First-principles data

[DFT-r2SCAN] Sc2RuC2 (space group P4/mbm): Sc 3d projected DOS at the Fermi level (states/eV per Sc atom) = 0.20, Ru 4d projected DOS at the Fermi level (states/eV per Ru atom) = 0.45, C 2p projected DOS at the Fermi level (states/eV per C atom) = 0.078
[DFT-r2SCAN] tantalum phosphide (TaP) (space group No. 109): Ta 5d projected DOS at the Fermi level (states/eV per Ta atom) = 0.066, P 3p projected DOS at the Fermi level (states/eV per P atom) = 0.007
[DFT-r2SCAN] IrTi (space group No. 221): Ti 3d projected DOS at the Fermi level (states/eV per Ti atom) = 1.26, Ir 5d projected DOS at the Fermi level (states/eV per Ir atom) = 0.50
[DFT-r2SCAN] Y4ZnBi (space group F-43m): Y 4d projected DOS at the Fermi level (states/eV per Y atom) = 0.60, Zn 3d projected DOS at the Fermi level (states/eV per Zn atom) = 0.013, Bi 6s projected DOS at the Fermi level (states/eV per Bi atom) = 0.004, Bi 6p projected DOS at the Fermi level (states/eV per Bi atom) = 0.047
[DFT-r2SCAN] NiLa2CaSr (space group No. 123): Sr 4d projected DOS at the Fermi level (states/eV per Sr atom) = 0.74, Ca 3d projected DOS at the Fermi level (states/eV per Ca atom) = 0.39, La 5d projected DOS at the Fermi level (states/eV per La atom) = 1.32, La 4f projected DOS at the Fermi level (states/eV per La atom) = 0.098, Ni 3d projected DOS at the Fermi level (states/eV per Ni atom) = 0.18
[DFT-r2SCAN] Au6BaSi2 (space group No. 123): Ba 5d projected DOS at the Fermi level (states/eV per Ba atom) = 0.38, Au 5d projected DOS at the Fermi level (states/eV per Au atom) = 0.056, Si 3p projected DOS at the Fermi level (states/eV per Si atom) = 0.28
[DFT-r2SCAN] Ag3O (space group No. 11): Ag 4d projected DOS at the Fermi level (states/eV per Ag atom) = 0.039, O 2p projected DOS at the Fermi level (states/eV per O atom) = 0.19
[DFT-r2SCAN] Au3PdF9 (space group No. 9): Pd 4d projected DOS at the Fermi level (states/eV per Pd atom) = 0.16, Au 5d projected DOS at the Fermi level (states/eV per Au atom) = 0.14, F 2p projected DOS at the Fermi level (states/eV per F atom) = 0.030